DFT results

With r2SCAN+rVV10, we obtain for ZrO2:Si (6.25 cat%) in the monoclinic P21/c phase (stress-free, one quasi-random Zr30Si2O64 cell) (remark: not checked against measurements) a pseudocubic lattice parameter, shortest axis of 5.140 Å, an intermediate pseudocubic lattice parameter of 5.173 Å and a longest pseudocubic lattice parameter of 5.364 Å.

Calculations on a Br atom (in Br3Ti; bonded to Ti) of reacted TiBr4 (split into Br3Ti (on Si) and Br (on Si)) on bare Si(100), with buckled dimers (p(2×2)) (coverage 0.85 per nm²) with r2SCAN on r2SCAN+rVV10 geometries (remark: other products may be lower; less sure, as electrons probably drifted into a level that the hole pulls down) yield a q_Bader(Br) with the core hole (hole charge included) of 0.11 e and a core-hole-induced increase in the adsorbate's Bader electron count (overestimates CT) of 0.50.

With TASK, we obtain for a Si3N4 layer on a Si(111) substrate (interface 1) (remark: one small model of the interface; the same calculation in HSE06 missed its lab check) a valence band offset, E_VBM(Si) − E_VBM(a-Si3N4) of 1.39 eV and a conduction band edge offset between Si and amorphous Si3N4 (positive when the Si edge is lower) of 2.12 eV.

Calculations on an isolated slab with 6 metal-atom layers built from bulk ferroelectric Pca21 HfO2 in the (001) orientation (polar axis c, with 1 × (F⁻ added on the positive face and H⁺ added on the negative face) per 26 Å² cell) with one-shot HSE06 on r2SCAN+rVV10 orbitals and geometries (remark: not checked against measurements; rough, as the bare film leaves this phase) yield an E_ads per charge pair put on the faces of the bare film by taking up HF (negative if favourable) of -0.603 eV.